Simulation summary

Calculations on Pd6 Pt2 V1 (space group #69) with r²SCAN yield an average QTAIM charge of V of 1.42 e, an average QTAIM charge of Pd of -0.10 e and an average QTAIM charge of Pt of -0.42 e.